DFT results

formula, case, theory, remark, result
a Si dangling bond (backed by three N) with P in place of the Si near the interface of Si3N4 on the polar faces of GaN, "1.0 Å into the amorphous Si3N4 from interface 2, the N face, (000-1), of GaN against Si3N4", DFT-r2SCAN, one site in one model; one charge is only metastable; the same calculation in HSE06 missed its lab check, (-1/-2) charge transition level above the VBM of GaN 3.41 eV
H_i near the interface of Al0.25Ga0.75N grown pseudomorphically on GaN(0001), "0.1 Å into the Al0.25Ga0.75N from interface 2, the N face, (000-1), of GaN against Al0.25Ga0.75N, bonded to 1 Ga + 1 N at charge +1, bonded to 1 Al + 2 Ga at charge -1", HISS, one site in one model; the same calculation in HSE06 missed its lab check, (+1/-1) charge transition level above the VBM of GaN 3.23 eV